r²SCAN predicts that CuSc$_2$As (#11) has a shortest Cu–As distance of 2.48 Å and a shortest Sc–Cu distance of 2.76 Å. r2SCAN+rVV10 gives Bi$_2$SbSe$_3$ (#164) a plasma energy ħω_p of 0.64 eV, a root mean square (RMS) electron velocity on the Fermi surface of 3.10 ×10⁵ m/s, a ρλ of 429 ×10⁻¹⁶ Ω m², a minimum unscreened plasma frequency of 0.21 eV, a highest plasma frequency ω$_p$ in any direction of 0.77 eV and a resistivity–mean free path product along the best axis of 299 ×10⁻¹⁶ Ω m². r²SCAN gives Ca2CoIr3Ge4 (P-4m2) a number of 4p electrons per germanium atom in filled states of 3.0 and a band center ε_4p − E$_F$ of occupied Ge states of -4.01 eV. r2SCAN+U predicts that Mg2MnTeO6 (R3) has a bulk/shear modulus ratio of 2.12, a longitudinal elastic wave velocity (v$_l$) of 7.02 km/s, a sound velocity v$_T$ (shear mode) of 3.78 km/s, an average acoustic velocity of 4.22 km/s, a Θ$_D$ of 564 K and a minimal lattice thermal conductivity (k$_{min}$) of 1.6 W/(m·K).